DFT results

[r2SCAN+rVV10 with HSE06 band edges] Pa-3 SrN2O6(110) on I-42d AgGaTe2(110): valence offset (film less substrate) = -3.85 eV, conduction offset (film less substrate) = 0.871 eV
[r2SCAN+rVV10 with HSE06 band edges] cubic SrTiO3(100) on a zinc-blende ZnTe(100) substrate: valence offset (film less substrate) = -2.08 eV, conduction offset (film less substrate) = -0.783 eV
[r2SCAN+rVV10 with HSE06 band edges] orthorhombic MoO3(100) on a trigonal SrMg2N2(0001) substrate: valence offset (film less substrate) = -2.06 eV, conduction offset (film less substrate) = -1.80 eV
[r2SCAN+rVV10 with HSE06 band edges] orthorhombic KAuO2(010) on a tetragonal CuGaSe2(101) substrate: valence offset (film less substrate) = -0.202 eV, conduction offset (film less substrate) = 1.33 eV
[r2SCAN+rVV10 with HSE06 band edges] cubic SiGe(110) on a tetragonal Ga2AsP(100) [zincblende (110)] substrate: valence offset (film less substrate) = 0.465 eV, conduction offset (film less substrate) = -0.287 eV
[r2SCAN+rVV10 with HSE06 band edges] orthorhombic CaB2O4(001) on a cubic CaS(100) substrate: valence offset (film less substrate) = -2.17 eV, conduction offset (film less substrate) = 1.65 eV
[r2SCAN+rVV10 with HSE06 band edges] zinc-blende BeTe(111)B on an orthorhombic Ag2BaSnSe4(010) substrate: valence offset (film less substrate) = -0.112 eV, conduction offset (film less substrate) = 1.40 eV
[r2SCAN+rVV10 with HSE06 band edges] Cmcm La3TaO7(110) on P-3m1 La2O3(0001): valence offset (film less substrate) = 0.367 eV, conduction offset (film less substrate) = 0.0204 eV
[r2SCAN+rVV10 with HSE06 band edges] rhombohedral Th3N4(0001) on a tetragonal AgLaOS(001) substrate: valence offset (film less substrate) = 0.684 eV, conduction offset (film less substrate) = 0.526 eV
[r2SCAN+rVV10 with HSE06 band edges] orthorhombic Ca2SiO4(100) on an orthorhombic MgGeN2(100) substrate: valence offset (film less substrate) = -1.57 eV, conduction offset (film less substrate) = 0.189 eV
[r2SCAN+rVV10 with HSE06 band edges] cubic CaF2(110) on a cubic Si(110) substrate, lattice match 4: valence offset (film less substrate) = -6.06 eV, conduction offset (film less substrate) = 2.31 eV; vs observed: the interface of CaF2 with Si: conduction band offset 2.8 eV (in size, (111) face, average value, photoemission)
[r2SCAN+rVV10 with HSE06 band edges] P42/m La2Pd2O5(110) on I41/amd SrCu2O2(100): valence offset (film less substrate) = -0.570 eV, conduction offset (film less substrate) = -0.803 eV